Computed values

Y$_2$Ru$_2$Ge [C2/c, No. 15] | r2SCAN | average Y Bader charge: 1.60 e | average Ru Bader charge: -1.32 e | average Ge Bader charge: -0.57 e
ScRh$_2$Ge [I4/mmm, No. 139] | r2SCAN | average Sc Bader charge: 1.56 e | average Rh Bader charge: -0.79 e | average Ge Bader charge: 0.02 e